First-principles data

At the r²SCAN level, Rb2RuI6(111) surface in Fm-3m, no. 225 (12.7 Å thick film) shows an E_surf of 0.07 J/m2.
According to GGA-PBEsol, the (001) surface of MgSc3In in Cmcm (9.3 Å film) has an E_surf of 1.23 J/m2.
At the MS-B86bl level, Ca4Pt3(10-11) surface in R-3m, no. 166 (8.3 Å thick film) shows an E_surf of 0.80 J/m2.
According to r2SCAN+D3(BJ), the (100) surface of NbGeAs in P4/nmm (7.1 Å film) has an E_surf of 1.99 J/m2.
At the r²SCAN level, YTaGe(100) surface in P4/nmm, no. 129 (6.0 Å thick film) shows an E_surf of 1.95 J/m2.
At the SevenNet-0 (machine-learned potential) level, TiIn2(100) surface in Cmmm, no. 65 (4.2 Å thick film) shows an E_surf of 0.82 J/m2.
According to r²SCAN, V4Cr3(010) surface in Cm, no. 8 (7.2 Å thick film) has an E_surf of 3.30 J/m2.
At the EAM (force field) level, Co2Pt2Ni5(001) surface in C2/m, no. 12 (10.8 Å thick film) shows an E_surf of 2.47 J/m2.
At the mBEEF level, the (100) surface of HfPtNiZn in I-4m2 (9.9 Å film) (remark: doubtful: it includes the strain energy of another functional's geometry) shows an E_surf of 1.92 J/m2.
At the SCAN+rVV10 level, Cd6SSe4Te(100) surface in C2, no. 5 (19.4 Å thick film) (remark: doubtful: it includes the strain energy of another functional's geometry) shows an E_surf of 0.43 J/m2.
According to PET-MAD-S 1.6 (machine-learned potential), Cs2ScAgF6(110) surface in Fm-3m, no. 225 (9.5 Å thick film) has an E_surf of 0.41 J/m2.
At the GGA-PBEsol level, SrY2Ni4Ga2(010) surface in C2/m, no. 12 (6.1 Å thick film) shows an E_surf of 1.45 J/m2.
At the GGA-PBEsol level, CrRh2(10-10) surface in P63/mmc, no. 194 (6.9 Å thick film) (remark: doubtful) shows an E_surf of 2.89 J/m2.
At the SevenNet-0 (machine-learned potential) level, Sc6Au5Ag(010) surface in Cmmm, no. 65 (14.3 Å thick film) shows an E_surf of 0.78 J/m2.
According to BLYP+D3, CdZn2S3(10-10) surface in P31m, no. 157 (11.7 Å thick film) (remark: doubtful: it includes the strain energy of another functional's geometry) has an E_surf of 0.73 J/m2.
At the GGA-PBEsol level, Co2Pt6Ni(010) surface in Fmmm, no. 69 (11.2 Å thick film) shows an E_surf of 1.99 J/m2.
According to PET-OMat-S (machine-learned potential), Ga2BP3(010) surface in Cm, no. 8 (16.3 Å thick film) has an E_surf of 0.73 J/m2.
At the vdW-DF3-opt1 level, Cs2SnZn2Te4(010) surface in C2/m, no. 12 (4.5 Å thick film) (remark: doubtful: it includes the strain energy of another functional's geometry) shows an E_surf of 0.30 J/m2.
According to r²SCAN, Pb2Sn2S3Se(10-10) surface in R-3m, no. 166 (6.0 Å thick film) has an E_surf of 0.31 J/m2.
At the HSE12s level, RuRhAlSi(110) surface in F-43m, no. 216 (10.4 Å thick film) (remark: doubtful: it includes the strain energy of another functional's geometry) shows an E_surf of 1.80 J/m2.
At the mBEEF level, CaZn2GaSi(100) surface in I-4m2, no. 119 (6.0 Å thick film) (remark: doubtful: it includes the strain energy of another functional's geometry) shows an E_surf of 0.88 J/m2.
According to GGA-PBEsol, BaPt4Al4(101) surface in I4/m, no. 87 (8.2 Å thick film) has an E_surf of 1.48 J/m2.
At the r²SCAN level, TiPtNiZn(100) surface in I-4m2, no. 119 (5.7 Å thick film) shows an E_surf of 2.17 J/m2.
According to LAK, SrMg2H6(11-20) surface in P-31m, no. 162 (10.2 Å thick film) (remark: doubtful: it includes the strain energy of another functional's geometry) has an E_surf of 0.54 J/m2.
At the vdW-DF-cx level, LiBaBi(11-20) surface in P63/mmc, no. 194 (9.9 Å thick film) shows an E_surf of 0.80 J/m2.
At the TM level, Ta2WC3(001) surface in I4/mmm, no. 139 (19.8 Å thick film) (remark: doubtful: it includes the strain energy of another functional's geometry) shows an E_surf of 1.62 J/m2.
At the r2SCAN+D4+SOC level, CuAsTe3(110) surface in Cmc21, no. 36 (12.4 Å thick film) (remark: doubtful: it includes the strain energy of another functional's geometry) shows an E_surf of 0.27 J/m2.
According to r²SCAN, the (110) surface of MnRuIrGe in F-43m (8.5 Å film) has an E_surf of 1.85 J/m2.
At the r²SCAN level, Sr2PtZn(010) surface in P21/m, no. 11 (8.8 Å thick film) shows an E_surf of 0.65 J/m2.
At the r²SCAN level, the (10-11) surface of Li4CaSb2 in R-3m (7.9 Å film) shows an E_surf of 0.58 J/m2.
According to GGA-PBEsol, Zr8Au(100) surface in I4/mmm, no. 139 (4.8 Å thick film) has an E_surf of 1.90 J/m2.
According to MACE-MPA-0 (machine-learned potential), Sr2RuCuO6(100) surface in I4/m, no. 87 (5.2 Å thick film) has an E_surf of 0.60 J/m2.